- 2H-MoSe2 [P63/mmc], Br on Se's site, in the growth that favours it most: r²SCAN+rVV10 with HSE06 band edges formation energy (charge +1, Fermi level at VBM) 0.41 eV, formation energy (charge 0, Fermi level at VBM) 1.44 eV, formation energy (charge -1, Fermi level at VBM) 2.75 eV
- Zn3SeS2 [Cc], S on Se's site, in the growth that favours it most: r²SCAN with HSE06 band edges formation energy (charge 0, Fermi level at VBM) 0.04 eV